1. regular Ga–O bond near the a-SiO2/β-Ga2O3(-201) interface, 0.0 Å into the β-Ga2O3 from interface 1, total charge 0, reaction: Ga-O + HF → Ga-F + H-O: RPBE (remark: one path at one site in one model; may include a change elsewhere in the stack; not checked against measurements) E_IS relative to neutral site + HF(g) 0.74 eV, E_FS − E(site⁰) − E(HF, gas) 1.16 eV
2. O vacancy near the interface of HfO2/SiO2 on the (110) surface of Si, 0.5 Å into the amorphous SiO2 from interface 1, the upper (110) face of Si against SiO2, total charge 0, reaction: Si-Si + HF → Si-F + H-Si: RPBE (remark: one path at one site in one model; not checked against measurements) E_IS relative to neutral site + HF(g) 1.69 eV, TS energy referenced to the separated reactants, neutral site and gas-phase HF 1.88 eV, E_FS − E(site⁰) − E(HF, gas) -0.43 eV
3. regular Si–O bond near the SiO2/4H-SiC interface on the polar faces, 1.7 Å into the amorphous SiO2 from interface 1, the Si face, (0001), of 4H-SiC against SiO2, total charge 0, reaction: among the atoms of Si-O + HF, a step that breaks F-H and forms Si-F and O-H: RPBE (remark: one path at one site in one model; not checked against measurements) E_IS relative to neutral site + HF(g) 1.01 eV, E_FS − E(site⁰) − E(HF, gas) 1.74 eV
4. O vacancy near the interface of SiO2 on Si0.5Ge0.5(001) strained to Si, 2.0 Å into the amorphous SiO2 from interface 1, total charge 0, reaction: Si-Si + HF → Si-F + H-Si: HISS (remark: one path at one site in one model; an end point may not be fully relaxed; not checked against measurements) E_IS relative to neutral site + HF(g) -0.06 eV
5. a regular Si-O bond near the interface of monoclinic HfO2(001) on amorphous SiO2, 0.6 Å into the amorphous SiO2 from interface 1, total charge 0, reaction: Si-O + HF → Si-F + H-O: r²SCAN (remark: one path at one site in one model; the bonds that change differ from those named; an end point may not be fully relaxed; not checked against measurements) E_IS relative to neutral site + HF(g) -0.43 eV, TS energy referenced to the separated reactants, neutral site and gas-phase HF 1.19 eV